Calculated properties

Calculations on SeTe2Zn3 (C222) with PBEsol yield a cell length a of 5.933 Å, a b-axis lattice constant of 17.77 Å, a lattice constant c of 5.925 Å, a mass per unit volume of 5.639 g/cc, an average nearest-neighbor distance of 2.523 Å and a mean interatomic distance between selenium and its 4 nearest neighbouring atoms of 2.478 Å. Calculations on Ca4TeSe3 (Pm-3m) with PET-OMat-S (machine-learned potential) yield a heat of formation of -1.90 eV per atom. Calculations on ITe8 (P1) (close dopant pair) with rev-vdW-DF2 yield a closest separation of the I atom pair of 3.620 Å. Calculations on a (10-10)-oriented surface of Al2Si (P-3m1) (t_film = 7.4 Å) with MACE-MPA-0 (machine-learned potential) yield an E_surf of 0.73 J/m^2. With GFN1-xTB (tight binding), we obtain for alpha-Ge a N(E) within ~0.4 eV of EF of 0.060 states/eV per atom and a highest Gamma-point phonon wavenumber of the calculated cell of 227.9 cm^-1. With LDA, we obtain for a Sn_Si center (10-fold site) in CoNiSi4 (R-3m) (x_Sn = 25%) a cell length a of 3.858 Å, a lattice constant c of 19.82 Å, a mean dopant-site bond length (CN = 10) of 2.698 Å and a ΔV/V (per-atom volumes) of 14.00 %. With PBEsol, we obtain for Al4SnSiO10 (Amm2) a mass per unit volume of 4.235 g/cc, an average nearest-neighbor distance of 1.831 Å, a cell length a of 9.657 Å, a b-axis lattice constant of 3.580 Å, a lattice constant c of 9.407 Å and a mean interatomic distance between silicon and its 6 nearest neighbouring atoms of 1.824 Å. With PET-MAD-S 1.6 (machine-learned potential), we obtain for a (111)-oriented surface of L12 AuCu3 (Pm-3m) (t_film = 6.5 Å) an E_surf of 1.35 J/m^2. Calculations on Mg substituting for Li (site 2 of 3) in Li6O2ClBr (P4/mmm) (1 in 18) with PBEsol yield a net spin magnetic moment per cell of 1 Bohr magnetons and a largest on-site spin moment of 0.045 Bohr magnetons. With optB88-vdW, we obtain for a two-dimensional (2D) nanosheet of MoTe4W (Pmmn) (4 ML) an E_vac − E_VBM of 4.97 eV. Calculations on W3MoTe8 (Pm) with PBE+D3(BJ) yield a cell length a of 6.277 Å, a b-axis lattice constant of 3.487 Å, a mass per unit volume of 9.376 g/cc, an average nearest-neighbor distance of 2.743 Å, a β (conventional cell) of 90.92 degrees and a mean interatomic distance between tellurium and its 3 nearest neighbouring atoms of 2.761 Å. With r2SCAN, we obtain for GeNiSiTi (Pmn2_1) a cell length a of 3.824 Å, a b-axis lattice constant of 5.642 Å, a lattice constant c of 5.048 Å, a mass per unit volume of 6.320 g/cc, an average nearest-neighbor distance of 2.415 Å and a minimum interatomic distance of 2.328 Å. With PBE, we obtain for a V_H^0 center (site 3 of 3) in Ba2CoH6O6 (P2_1/c) (periodic cell with 30 atoms) an average outward displacement of the defect's nearest neighbors of 0.177 Å and a maximum host-atom displacement of 0.515 Å. With r2SCAN, we obtain for Ge2HfSi2Zr (F222) a N(E) within ~0.4 eV of EF of 0.297 states/eV per atom. Calculations on a (110)-oriented surface of Br3Cl3Cs2Ga2 (Fmm2) (t_film = 15.0 Å) with PBEsol yield a conduction band minimum below the vacuum level of 4.55 eV. Calculations on a P_C center (site 3 of 3) in C3GeSi8 (P3m1) (1-in-9 replacement) with revPBE+D3(BJ) yield a N(E) within ~0.4 eV of EF of 0.198 states/eV per atom. With PBEsol, we obtain for a (010)-oriented surface of BaO2S2SrZn2 (Amm2) (t_film = 3.9 Å) an average nearest-neighbor distance of 2.112 Å, a distance between the top and bottom atomic planes of the slab of 3.436 Å and a minimum interatomic distance of 1.860 Å. Calculations on LiCuInGaO4 (P3m1) with PBE yield a highest Gamma-point phonon wavenumber of the calculated cell of 850.8 cm^-1. With PBE, we obtain for a (10-10)-oriented surface of Al2Co3Cu3 (R-3m) (t_film = 5.8 Å) an electron work function of 4.18 eV. Calculations on a Mg_Si center (site 1 of 5) in CSi5 (C2/m) (1-in-20 replacement) with PBE yield a substitutional energy of 1.38 eV. With PET-OMAD-S (machine-learned potential), we obtain for a (001)-oriented surface of C49-Si2Ti (t_film = 3.6 Å) an E_surf of 1.88 J/m^2. Calculations on a V_Ge^0 center in As2Ge2Te5 (P-3m1) (periodic cell with 36 atoms) with rev-vdW-DF2 yield an average outward displacement of the defect's nearest neighbors of -0.028 Å and a maximum host-atom displacement of 0.364 Å. Calculations on Br9CsRb2Sn3 (P-3m1) with HSE06@PBE yield a calculated band gap of 1.03 eV. With HSE06@PBE, we obtain for a (10-10)-oriented surface of MgS (P6_3mc) (t_film = 3.5 Å) a calculated band gap of 2.08 eV.